DFT results

crystal; symmetry; theory; remark; surface energy γ [J/m2]
GaTaMn₂(3 3 1); Fm3̄m; r2SCAN; -; 2.01
Ca₃As₂O₈(112̄0); R3̄c; r2SCAN; perhaps lowered by a distortion; 0.89
In₃Pt₅(2 2 1); Cmmm; r2SCAN; -; 1.12
Be₂GeSiP₄(1 0 0); I4̄2m; r2SCAN+rVV10; -; 1.47